Simulation summary

compound  symmetry  theory  plasma frequency [eV]  rms Fermi velocity [×10⁵ m/s]  resistivity times mean free path [×10⁻¹⁶ Ω m²]  lowest plasma frequency [eV]  highest plasma frequency [eV]  resistivity times mean free path along best axis [×10⁻¹⁶ Ω m²]
Li2BaCd2Ge2  R-3m  DFT (r2SCAN)  2.62  4.99  38.4  2.10  2.84  33.2
BaLa5Ag6  Cmmm  DFT (r2SCAN)  4.10  4.87  14.8  3.60  4.48  12.6
Ba2Pt3ZnSn4  P-4m2  DFT (r2SCAN)  4.42  6.40  16.8  3.29  4.89  13.7
Ag3Ni2RhO6  C2/m  r²SCAN+U  1.80  2.02  32.5  1.71  1.98  27.3
La3ScAu2  Ibam  DFT (r2SCAN)  2.68  2.87  20.6  2.26  2.96  17.7
Y2V4Fe3C3  C2/c  DFT (r2SCAN)  1.96  1.82  26.5  1.55  2.28  21.0
YZr2Ga2  P4/mbm  DFT (r2SCAN)  2.94  3.02  18.9  2.66  3.42  15.1
Sr2AgAu3Al4  P-4m2  DFT (r2SCAN)  4.78  6.56  14.5  3.02  5.45  11.1
Pd2Zn6Al  C2/m  DFT (r2SCAN)  6.43  8.87  11.7  6.03  6.77  10.9
Au3Bi  P63/mmc  DFT (r2SCAN)  5.27  8.64  16.1  5.18  5.43  15.5
Ni9GaAs2  P4/mmm  DFT (r2SCAN)  2.35  2.38  23.0  1.93  2.53  20.4
YHf2N3  Immm  DFT (r2SCAN)  7.19  10.1  9.79  6.92  7.40  9.33
Cu2NiSnS4  C2  DFT (r2SCAN)  0.98  2.57  145  0.40  1.43  76.2
PtSnSb  P2/m  DFT (r2SCAN)  4.84  6.83  15.6  4.24  5.47  13.0
CaLaPt10Sb2  R-3  DFT (r2SCAN)  2.50  2.56  22.6  2.31  2.86  18.3
Sr2Y2Sn2S  I4/mmm  DFT (r2SCAN)  1.77  4.63  77.8  1.29  1.97  65.6